DFT results

| compound | method | remark | distance to the nearest Si atom (at the easiest hop's saddle) [Å] | height above the clean surface's outermost atom (at the easiest hop's saddle) [Å] | Bader charge (at the easiest hop's saddle) [e] | magnitude of its Hirshfeld spin moment (at the easiest hop's saddle) [μB] |
|---|---|---|---|---|---|---|
| individual chromium atom on otherwise adsorbate-free NiSi(010) (Pnma indexing, smallest lattice constant b) | r2SCAN+rVV10 | the thin slab distorts; the surface is metastable, as it has a lower form | 2.41 | 1.60 | 0.57 | 4.28 |